First-principles data

r2SCAN gives a single oxygen vacancy with an added NH unit near the amorphous HfO2/amorphous In2O3 heterointerface (1.3 angstroms inside the In2O3 (amorphous) from interface 1) (remark: one site in one model; a nearby site is lower; a lower state of another sort isn't counted; a lower structure may be missing; its depth differs with its charge; not checked against measurements) a binding energy (positive if bound) relative to a free NH radical (charge +2 before and after) of 1.34 eV.

r2SCAN predicts that the NH-decorated oxygen vacancy close to the a-SiO2/a-InGaZnO4 interface in model 2 (0.5 angstroms inside the InGaZnO4 (amorphous) from interface 2) (remark: one site in one model; the defect moves or rebonds away from this site; a lower structure may be missing; not checked against measurements) has a binding energy (positive if bound) relative to a free NH radical (Fermi level at mid-gap of amorphous InGaZnO4) of 2.85 eV and a binding energy (positive if bound) relative to a free NH radical (Fermi level at the CBM of amorphous InGaZnO4) of 4.36 eV.

HSE06 predicts that a single oxygen vacancy with an added NH unit near the amorphous Al2O3/amorphous InGaZnO4 heterointerface (0.7 angstroms inside the InGaZnO4 (amorphous) from interface 2) (remark: one site in one model; not checked against measurements) has a binding energy (positive if bound) relative to a free NH radical (charge +1 before and after) of 4.55 eV and a binding energy (positive if bound) relative to a free NH radical (charge 0 before and after) of 5.65 eV.